First-principles data

gaseous CrCl2, name: chromium dichloride by binary-encounter-Bethe (BEB) theory on Hartree-Fock orbitals with an ωB97M-V threshold (remark: not checked against measurements; Hartree-Fock's electronic state may differ from DFT's) -> maximum total ionisation cross section by electron impact 9.50 Å², position of the maximum in the electron ionisation cross-section 72 eV
amorphous In-Zn oxide (In:Zn = 1:2), In atom (bonded to 6 O; 3.62 Å from the defect) at an O vacancy holding one H (charge -1; as H on metal; the missing O was bonded to 1 In and 2 Zn; nearest metals Zn at 1.8 Å, Zn at 2.0 Å, In at 2.2 Å, In at 3.2 Å and Zn at 3.3 Å) by r2SCAN (remark: such values missed their lab check, which had only other elements; a learned potential made the glass; it may ionize in a larger cell; metals trap two of the electrons, and in HSE06 such forms are almost never as stable as charge +1) -> C_Q (e²qQ/h) of ¹¹⁵In 122 MHz, electric field gradient asymmetry parameter 0.29
amorphous SiO2 with 4.1 OH per nm², reaction HexSH → C6H13S* + H* (by S-H scission, opening one of the surface's Si-O bonds; HexSH = hexanethiol), 1.45 nm² cell by r²SCAN+rVV10 (remark: this method missed its lab check on barriers; a lower path may exist; one patch of a glass that a learned potential made; the saddle covers only part of the step; the slab has a lower form) -> activation barrier relative to the adsorbed state 1.69 eV, saddle-point energy relative to the isolated reactants 0.64 eV
adlayer of atomic Ir on Ir(111), lateral cell area: 1.03 nm² by rev-vdW-DF2 (remark: not checked against measurements) -> mean formation energy per adsorbate at 1.0 per nm², against Ir(s) 1.83 eV, mean formation energy per adsorbate at 15.5 per nm², against Ir(s) -0.01 eV
ZnInGaO4 in R3m, As on Zn's site, ordered model, charge +3, no free-carrier scattering, 1e20 defects/cm³ by PBEsol (partly with r²SCAN force constants) + T-matrix and Boltzmann transport (remark: the same calculation in r2SCAN missed its lab check on dopants that give free carriers; the real, disordered material conducts heat much less well) -> mode-averaged phonon scattering rate at 0.5 THz due solely to defect-induced mass disorder 0.00012 ns⁻¹, mode-averaged phonon scattering rate at 1 THz due solely to defect-induced mass disorder 0.0021 ns⁻¹, mode-averaged phonon scattering rate at 1.5 THz due solely to defect-induced mass disorder 0.012 ns⁻¹, mode-averaged phonon scattering rate at 2 THz due solely to defect-induced mass disorder 0.063 ns⁻¹, mode-averaged phonon scattering rate at 3 THz due solely to defect-induced mass disorder 1.2 ns⁻¹, mode-averaged phonon scattering rate at 4 THz due solely to defect-induced mass disorder 3.6 ns⁻¹
amorphous mixed oxide of indium, gallium and zinc in the atomic proportions 4:1:1, Ga atom (bonded to 5 O; 3.21 Å from the defect) at an O vacancy holding one H (charge +1; as H on metal; the missing O was bonded to 2 In and 2 Ga; nearest metals Ga at 1.8 Å, Ga at 2.0 Å, In at 2.3 Å, In at 2.4 Å and Ga at 3.4 Å) by r2SCAN (remark: not checked against measurements; a learned potential made the glass; without the cell's charged background, about 0.2 eV higher per unit of positive charge; with the core hole its sign may differ) -> ΔEB(Ga 1s, initial state) with respect to the pristine-film Ga average 0.21 eV, initial-state gallium 1s core-electron binding energy minus that of the same atom without the defect 0.07 eV
gas-phase reaction Zn(NEt2)2 → Zn(NEt2) + NEt2 by ωB97M(2)//PBE0-D3(BJ) (remark: not checked against measurements) -> bond dissociation enthalpy at 298 K 313.5 kJ mol⁻¹
Cl-doped Σ3 (111)[1-10] symmetric tilt grain boundary in bcc Mo, lowest-energy interstitial site, one solute atom per 0.69 nm² by r2SCAN (remark: this method missed its lab check) -> E_seg vs. substitutional solute in bulk Mo (E_seg < 0: segregation favored) -1.82 eV